DFT results

r²SCAN on r²SCAN+rVV10 geometries gives a freestanding ZrO₂ membrane with (111) faces and 3 cation layers, derived from the polar oIII polymorph (Pca2_1) (top and bottom surfaces each with 4 adsorbed H₂O per 46 Å² cell, polar direction c) (remark: not checked against measurements) a bulk energy difference ΔE, parent phase minus monoclinic (P21/c) phase of 50.0 meV per cation.
DD-PBE0 on HSE06 geometries predicts that boron substituting for silicon neighboring tin substituting for silicon in alpha-quartz SiO₂ in P3₂21 (charge 0, spin 1/2, about C1 symmetry, nucleus: B with 4 O at 1.40 to 1.50 Å, part of the defect, 1.5 Å from the atom with the most spin) has an isotropic ¹¹B hyperfine coupling constant of -23.0 MHz, a dipolar hyperfine coupling T of ¹¹B (A∥ = a_iso + 2T) of -2.60 MHz, a CQ(¹¹B) of 1.28 MHz and an atomic spin population (Voronoi partitioning) of -0.020 electrons.
r2SCAN gives an O atom (bonded to 1 In and 2 Ga; 3.01 Å from the defect) at an O vacancy holding one H (charge +1; as H on metal; the missing O was bonded to 1 In, 1 Ga and 2 Zn; nearest metals Ga at 1.9 Å, Zn at 2.4 Å, Zn at 2.5 Å, In at 2.8 Å and Ga at 3.3 Å) in a-InGaZnO₄ model prepared by cooling at 270 K/ps (remark: not checked against measurements; a learned potential made the glass; without the cell's charged background, about 0.2 eV higher per unit of positive charge; with the core hole its sign may differ) an O 1s binding energy shift in the initial-state approximation, relative to the O mean in the pristine film of 0.22 eV and an initial-state O 1s core-level binding energy shift relative to the same atom in the defect-free structure of -0.07 eV.
optB88-vdW//rev-vdW-DF2 predicts that SiO on Al-terminated RuAl(100) (remark: the same calculation in rev-vdW-DF2 missed its lab check) has an Ead (negative = bound) of -2.52 eV and a formation energy referenced to gas-phase H₂O, SiH₄ and H₂ of -1.29 eV.
TASK predicts that O-vacancy defect near the interface of an amorphous Al₂O₃ film on amorphous SiO₂ (distance to interface 1 = 3.7 Å, in a-Al₂O₃, Al coordination number 3) (remark: one site in one model; includes a wider rearrangement of the stack; not converged with the cell's size; a lower structure may be missing; the same calculation in HSE06 missed its lab check) has an effective U for charge state +1 of -1.74 eV.
transition-state theory on rev-vdW-DF2//r²SCAN+rVV10 predicts that the reaction N-H* + HfCl4 → N-HfCl3* + HCl at a full inhibitor layer of acetylacetone (enol) (bound by Hacac + NH2* → C5H7O2* + NH3; 3.4 per nm²), less one molecule per cell, on a-Si₃N₄ slab terminated by NH₂ (4.3 nm⁻²) and NH (4.3 nm⁻²) (10 Pa gas pressure, 1.16 nm² cell) (remark: not checked against measurements; from a constrained structure, not a true saddle; its edge-sharing tetrahedra may be unusually reactive; one patch of a glass that a learned potential made; the slab has a lower form; with estimated vibrations) has a kB T² d ln k/dT for the reaction from the adsorbed state at 250 °C of 1.39 eV, a log10 of the surface reaction rate constant relative to the adsorbed state, k in s⁻¹, T = 250 °C of -0.3 and a log10 of the reaction probability per surface collision at 250 °C of -9.3.
ωB97M-V//ωB97X-D3(BJ) gives gaseous PH(NHMe)2 (name: bis(methylamino)phosphine) a N 2p component of the MO emptied upon vertical ionization of 84 %, a H 1s component of the MO emptied upon vertical ionization of 11 % and a root-mean-square (RMS) radius of the orbital from which the electron is removed in vertical ionization of 1.9 Å.
optB88-vdW//r²SCAN+rVV10 predicts that an inhibitor layer of benzoic acid (bound by PhCOOH → C7H5O2* + ½ H2) on bare (110) face of molybdenum (lateral cell area: 1.54 nm²) (remark: r2SCAN+rVV10 missed its lab check on layers' densities and losses) has a reaction energy per additional molecule on increasing the coverage from 0 to 0.7 nm⁻² of -4.21 eV, a reaction energy per additional molecule on increasing the coverage from 0.7 to 1.3 nm⁻² of -3.97 eV, a reaction energy per additional molecule on increasing the coverage from 1.3 to 2 nm⁻² of -4.16 eV and a reaction energy per additional molecule on increasing the coverage from 2 to 2.6 nm⁻² of -1.78 eV.
RPBE predicts that the Zr-site vacancy at the Al/Zr-terminated (100) facet of Al₃Zr (L1_2) (most stable termination, unreconstructed) (remark: the same calculation in r2SCAN missed its lab check on pure metals' adatoms) has an Em of 2.78 eV and an effective diffusion barrier, formation energy plus migration barrier, stoichiometric crystal at 300 °C of 3.37 eV.
r2SCAN gives cleavage on the (110) plane of TiC in Fm-3m (cut between atomic planes 1.53 Å apart, with Ti and C outermost on both sides) an energy per unit area to pull the two half-crystals rigidly apart by 0.15 Å of 0.237 J/m2, an energy per unit area to pull the two half-crystals rigidly apart by 0.3 Å of 0.809 J/m2, an energy per unit area to pull the two half-crystals rigidly apart by 0.45 Å of 1.556 J/m2, an energy per unit area to pull the two half-crystals rigidly apart by 0.6 Å of 2.366 J/m2, an energy per unit area to pull the two half-crystals rigidly apart by 0.8 Å of 3.427 J/m2 and an energy per unit area to pull the two half-crystals rigidly apart by 1.05 Å of 4.616 J/m2.
PW6B95-D3(BJ)//ωB97X-D3(BJ) predicts that the product complex of the gas-phase abstraction MoH2Cp2 + Cl → MoHCp2 + HCl (doublet) (remark: not checked against measurements) has a H_rel (298 K, separated reactants as zero) of -181.7 kJ/mol.
a mean-field microkinetic model on RPBE//rev-vdW-DF2 (worse than guessing on published processes) gives the Ir(CH2CHCHCH2)Cp/N₂H₄ thermal ALD process for Ir on Ir(111) (doses: 10 Pa for 2 s then 100 Pa for 10 s, with 5 s purges) (remark: this model missed its lab check; the model has no sink for the precursor's carbon, so any that stays limits growth; no growth of Ir; that may be false, as this functional puts deposition too far uphill) a net GPC (Ir, 100 °C) of 0.00 atoms/nm², a net GPC (Ir, 200 °C) of 0.00 atoms/nm², a net GPC (Ir, 300 °C) of 0.00 atoms/nm² and a net GPC (Ir, 400 °C) of 0.00 atoms/nm².
HSE06 on r²SCAN+rVV10 geometries gives Al:HfO₂ in the antipolar Pbca phase, 6.25 cation% Al, with compensating V_O on 1.56% of O sites (Hf₃₀Al₂O₆₃ SQS supercell, one configuration, matched to the polar phase's (001) plane at +1% biaxial strain, own lowest-energy orientation) (remark: not checked against measurements) a highest occupied energy level vs. that of the ferroelectric Pca2_1 film, aligned on the anions of 0.06 eV and an anion-aligned conduction band edge, with the polar Pca21 film's conduction band edge as zero of 0.08 eV.
r2SCAN gives bismuth substituting for hafnium in monoclinic HfO₂ (total spin moment of 1 μB in the 0 charge state and 0 μB in the -1 charge state) (remark: one charge is never the lowest (negative U); the host also self-traps holes; such barriers missed their lab check, and real ones can be far lower) a ΔEb for hole capture, q = -1 (classical, from potential energy curves along the configuration coordinate) of 0.12 eV and a Marcus barrier for hole capture in charge state -1 of 0.08 eV.
r2SCAN predicts that Rb₂Hg₇ in P3̄m1 (r2SCAN-optimized geometry) has an a-axis ρ₀λ figure of merit in the constant-mean-free-path approximation of 28.9 ×10⁻¹⁶ Ω m², a product of bulk resistivity and electron mean free path for current along c, with constant mean free path of 27.5 ×10⁻¹⁶ Ω m² and a product of bulk resistivity and electron mean free path ρ0λ (constant λ, conductivity averaged over directions) of 28.4 ×10⁻¹⁶ Ω m².
RPBE//rev-vdW-DF2 gives the reaction Ti(CH3CH(CH3)O)(CH3C(CH3)O)* → Ti(CH3CH(CH3)O)* + CH3C(CH3)O* on N/Ti-terminated TiN(100) (remark: this method puts whole depositions too far uphill) a reaction energy relative to isolated adsorbed species, without coadsorbate interactions of 1.75 eV.